When an H atom (neighbours Ga at 1.60 Å (which has 3 O), In at 1.94 Å (4 O); nearest O at 2.58 and 2.74 Å) at an O vacancy holding one H (charge +1; as H on metal; the missing O was bonded to 2 In and 1 Ga; nearest metals Ga at 1.7 Å, In at 2.1 Å, In at 2.8 Å, Ga at 3.1 Å and Ga at 3.2 Å) in amorphous indium gallium oxide with an atomic In:Ga ratio of 1:1 is calculated with DFT-r2SCAN (remark: such values missed their lab check, which had only other elements; a learned potential made the glass), the ²H C_Q is 0.082 MHz and the electric field gradient asymmetry parameter is 0.22.
When an H atom (of a hydroxyl; nearest O at 0.984 and 1.87 Å; its O has Ga at 1.86 Å (which has 4 O), Zn at 1.99 Å (4 O)) at interstitial H (charge -1; as a hydroxyl; nearest metals Ga at 2.4 Å, Zn at 2.5 Å, Zn at 2.5 Å, Ga at 2.8 Å and In at 3.0 Å) in amorphous In-Ga-Zn oxide (In:Ga:Zn = 1:4:1) is calculated with DFT-r2SCAN (remark: such values missed their lab check, which had only other elements; a learned potential made the glass; it may ionize in a larger cell; metals trap two of the electrons, and in HSE06 such forms are almost never as stable as charge +1), the ²H C_Q is 0.232 MHz and the electric field gradient asymmetry parameter is 0.09.
We ran DFT-r2SCAN on an H atom (of a hydroxyl; nearest O at 0.977 and 2.00 Å; its O has In at 2.24 Å (which has 6 O), In at 2.25 Å (6 O), In at 2.25 Å (5 O)) at interstitial H (charge +1; as a hydroxyl; nearest metals In at 2.8 Å, In at 2.8 Å, Ga at 2.8 Å, In at 2.9 Å and Ga at 2.9 Å) in amorphous InGaZnO4 with a low mass density of 4.75 g cm⁻³ (remark: such values missed their lab check, which had only other elements; a learned potential made the glass) and found that its ²H C_Q is 0.260 MHz and its electric field gradient asymmetry parameter is 0.03.
We ran HSE06 on r2SCAN geometries on an H atom (of a hydroxyl; nearest O at 1.018 and 1.49 Å; its O has Ga at 1.84 Å (which has 4 O), In at 2.12 Å (5 O)) at interstitial H (charge -1; as a hydroxyl; nearest metals Ga at 2.4 Å, Zn at 2.5 Å, In at 2.6 Å, Zn at 2.7 Å and Ga at 3.1 Å) in amorphous mixed oxide of indium, gallium and zinc in the atomic proportions 2:1:1 (remark: such values missed their lab check, which had only other elements; a learned potential made the glass; metals trap two of the electrons, and in HSE06 such forms are almost never as stable as charge +1; includes a lasting rearrangement of the glass) and found that its ²H C_Q is 0.151 MHz and its electric field gradient asymmetry parameter is 0.13.
We ran HSE06 on r2SCAN geometries on an H atom (of a hydroxyl; nearest O at 0.979 and 1.80 Å; its O has Zn at 2.14 Å (which has 5 O), In at 2.15 Å (6 O), In at 2.57 Å (6 O)) at interstitial H (charge +1; as a hydroxyl; nearest metals Zn at 2.4 Å, In at 2.5 Å, In at 2.7 Å, Ga at 3.0 Å and In at 3.0 Å) in amorphous mixed oxide of indium, gallium and zinc in the atomic proportions 3:1:2 (remark: such values missed their lab check, which had only other elements; a learned potential made the glass) and found that its ²H C_Q is 0.253 MHz and its electric field gradient asymmetry parameter is 0.04.
When an H atom (neighbours Zn at 1.61 Å (which has 3 O), In at 2.17 Å (5 O); nearest O at 2.42 and 2.53 Å) at interstitial H (charge -1; as H on metal; nearest metals Zn at 1.6 Å, In at 2.2 Å, Ga at 2.2 Å, Ga at 3.3 Å and Zn at 3.6 Å) in amorphous In-Ga-Zn oxide (In:Ga:Zn = 1:2:1) is calculated with HSE06 on r2SCAN geometries (remark: such values missed their lab check, which had only other elements; a learned potential made the glass; usually not the lowest form at this charge; includes a lasting rearrangement of the glass), the ²H C_Q is 0.064 MHz and the electric field gradient asymmetry parameter is 0.31.
When an H atom (neighbours Ga at 1.67 Å (which has 4 O), In at 2.01 Å (5 O); nearest O at 2.71 and 2.74 Å) at an O vacancy holding one H (charge -1; as H on metal; the missing O was bonded to 3 In and 1 Ga; nearest metals In at 2.0 Å, Ga at 2.1 Å, In at 2.5 Å, In at 3.3 Å and In at 3.6 Å) in amorphous In-Ga oxide (In:Ga = 3:1) is calculated with DFT-r2SCAN (remark: such values missed their lab check, which had only other elements; a learned potential made the glass; it may ionize in a larger cell; metals trap two of the electrons, and in HSE06 such forms are almost never as stable as charge +1; includes a lasting rearrangement of the glass), the ²H C_Q is 0.070 MHz and the electric field gradient asymmetry parameter is 0.09.
When an H atom (of a hydroxyl; nearest O at 1.026 and 1.51 Å; its O has Zn at 1.98 Å (which has 4 O), Zn at 2.09 Å (4 O), Zn at 2.13 Å (5 O)) at interstitial H (charge +1; as a hydroxyl; nearest metals Zn at 2.3 Å, Zn at 2.3 Å, Zn at 2.5 Å, Zn at 2.5 Å and In at 2.6 Å) in amorphous In-Zn oxide (In:Zn = 1:3) is calculated with HSE06 on r2SCAN geometries (remark: such values missed their lab check, which had only other elements; a learned potential made the glass), the ²H C_Q is 0.136 MHz and the electric field gradient asymmetry parameter is 0.07.
When an H atom (neighbours In at 1.91 Å (which has 4 O), In at 1.93 Å (6 O); nearest O at 2.54 and 2.57 Å) at interstitial H (charge -1; as H on metal; nearest metals In at 1.9 Å, In at 1.9 Å, Ga at 2.5 Å, Ga at 2.6 Å and In at 3.2 Å) in amorphous indium gallium oxide with an atomic In:Ga ratio of 2:1 is calculated with DFT-r2SCAN (remark: such values missed their lab check, which had only other elements; a learned potential made the glass; usually not the lowest form at this charge; includes a lasting rearrangement of the glass), the ²H C_Q is 0.034 MHz and the electric field gradient asymmetry parameter is 0.75.
When an H atom (neighbours Zn at 1.68 Å (which has 3 O), In at 1.97 Å (4 O); nearest O at 2.50 and 2.56 Å) at interstitial H (charge -1; as H on metal; nearest metals Zn at 1.7 Å, In at 2.0 Å, Zn at 2.5 Å, Ga at 3.1 Å and Zn at 3.1 Å) in amorphous In-Ga-Zn oxide (In:Ga:Zn = 1:1:2) is calculated with HSE06 on r2SCAN geometries (remark: such values missed their lab check, which had only other elements; a learned potential made the glass; usually not the lowest form at this charge; the sign means little, as η is near 1), the ²H C_Q is 0.039 MHz and the electric field gradient asymmetry parameter is 0.92.
We ran LAK on r2SCAN geometries on an H atom (neighbours In at 1.80 Å (which has 4 O), In at 2.03 Å (5 O); nearest O at 2.64 and 2.76 Å) at an O vacancy holding one H (charge -1; as H on metal; the missing O was bonded to 2 In and 1 Zn; nearest metals In at 1.9 Å, Zn at 2.1 Å, In at 2.2 Å, In at 3.2 Å and Zn at 3.6 Å) in amorphous In-Zn oxide (In:Zn = 1:1) (remark: such values missed their lab check, which had only other elements; a learned potential made the glass; the structure isn't a minimum in HSE06; it may ionize in a larger cell; metals trap two of the electrons, and in HSE06 such forms are almost never as stable as charge +1) and found that its ²H C_Q is 0.076 MHz and its electric field gradient asymmetry parameter is 0.02.
We ran DFT-r2SCAN on an H atom (of a hydroxyl; nearest O at 0.970 and 1.93 Å; its O has In at 2.23 Å (which has 6 O), In at 2.28 Å (6 O), In at 2.38 Å (6 O), In at 2.58 Å (6 O)) at interstitial H (charge +1; as a hydroxyl; nearest metals In at 2.5 Å, In at 2.5 Å, In at 2.6 Å, In at 2.7 Å and In at 2.8 Å) in amorphous In2O3 (remark: such values missed their lab check, which had only other elements; a learned potential made the glass) and found that its ²H C_Q is 0.275 MHz and its electric field gradient asymmetry parameter is 0.02.
We ran DFT-r2SCAN on an H atom (neighbours Zn at 1.56 Å (which has 3 O); nearest O at 2.62 and 2.67 Å) at interstitial H (charge -1; as H on metal; nearest metals Zn at 1.6 Å, Ga at 2.4 Å, Zn at 2.8 Å, Zn at 2.9 Å and Zn at 3.0 Å) in amorphous mixed oxide of indium, gallium and zinc in the atomic proportions 1:3:6 (remark: such values missed their lab check, which had only other elements; a learned potential made the glass; usually not the lowest form at this charge) and found that its ²H C_Q is 0.071 MHz and its electric field gradient asymmetry parameter is 0.02.
When an H atom (neighbours Zn at 1.71 Å (which has 3 O), Zn at 1.76 Å (3 O); nearest O at 2.90 and 2.98 Å) at an O vacancy holding one H (charge -1; as H on metal; the missing O was bonded to 4 Zn; nearest metals Zn at 1.8 Å, Zn at 1.9 Å, Zn at 2.4 Å, Zn at 2.6 Å and Zn at 3.2 Å) in amorphous indium zinc oxide with an atomic In:Zn ratio of 1:5 is calculated with LAK on r2SCAN geometries (remark: such values missed their lab check, which had only other elements; a learned potential made the glass; it may ionize in a larger cell; metals trap two of the electrons, and in HSE06 such forms are almost never as stable as charge +1), the ²H C_Q is 0.050 MHz and the electric field gradient asymmetry parameter is 0.51.
We ran HSE06 on r2SCAN geometries on an H atom (neighbours Zn at 1.69 Å (which has 4 O), In at 1.95 Å (5 O); nearest O at 2.53 and 2.54 Å) at interstitial H (charge -1; as H on metal; nearest metals Zn at 1.7 Å, In at 2.0 Å, Ga at 2.5 Å, Zn at 3.0 Å and In at 3.1 Å) in amorphous In-Ga-Zn oxide (In:Ga:Zn = 4:2:3) (remark: such values missed their lab check, which had only other elements; a learned potential made the glass; usually not the lowest form at this charge; includes a lasting rearrangement of the glass) and found that its ²H C_Q is 0.069 MHz and its electric field gradient asymmetry parameter is 0.10.
We ran HSE06 on r2SCAN geometries on an H atom (neighbours Zn at 1.67 Å (which has 4 O), Zn at 1.79 Å (4 O), Zn at 2.04 Å (4 O); nearest O at 2.36 and 2.39 Å) at an O vacancy holding one H (charge -1; as H on metal; the missing O was bonded to 1 In and 3 Zn; nearest metals Ga at 1.5 Å, In at 1.8 Å, Zn at 2.5 Å, Zn at 2.6 Å and Zn at 3.3 Å) in amorphous mixed oxide of indium, gallium and zinc in the atomic proportions 1:1:4 (remark: such values missed their lab check, which had only other elements; a learned potential made the glass; metals trap two of the electrons, and in HSE06 such forms are almost never as stable as charge +1) and found that its ²H C_Q is 0.054 MHz and its electric field gradient asymmetry parameter is 0.38.